formula; symmetry; system; method; remark; result
GaAl2N3; P-3m1; -; r²SCAN; -; volume 8.6 Å³/atom
ScAlN2; P4/mmm; (110)-oriented surface, slab thickness = 19.3 Å; GGA-PBEsol; -; electron affinity 2.71 eV
Na4MgTe2Br2; I4/mmm; -; GGA-PBE; doubtful; mean electronic relative permittivity 4.966
Mo4Se5S3; P1; neutral selenium on the molybdenum site (site 4 of 4), supercell size: 24 atoms; r2SCAN+D3(BJ); -; "calculated widest gap near the Fermi level 0.491 eV; calculated gap between filled and empty levels 0.000 eV"